Simulation summary

## AgCu2AsS4 [Pmn21]
MS-PBEl results
conduction-band effective mass: 0.14 m_0

## PbSr4Se5 [I4/m, tetragonal]
PBEsol results
remark: doubtful
conduction-band effective mass: 0.24 m_0

## ordered Pb4CdSe0.5S2.5Te2 [Cm, monoclinic]
PBEsol results
remark: doubtful
conduction-band effective mass: 0.19 m_0

## Rb2GeClI3 [Immm]
vdW-DF2 results
conduction-band effective mass: 0.19 m_0

## B5P2AsBi2 [P1]
PBEsol results
conduction-band effective mass: 0.27 m_0

## MgTeMoO6 [P21212], sheet, 2 layers
HSE06 results
conduction-band effective mass: 1.07 m_0

## ordered In0.375Ga0.625P0.5As0.5 [Cm, monoclinic]
HSE06 results
conduction-band effective mass: 0.09 m_0

## Hg2ZnCd3S2Se4 [P1]
SG4 results
remark: doubtful: the gap is so narrow that the bands may be inverted
conduction-band effective mass: 0.03 m_0